Al2Se2S (space group P1)
functional: PBE0-1/3
remark: doubtful: it includes the strain energy of another functional's geometry
energy relative to the composition-weighted average of Al2S3 and Al2Se3 in their Imm2 forms: 4.866 meV per atom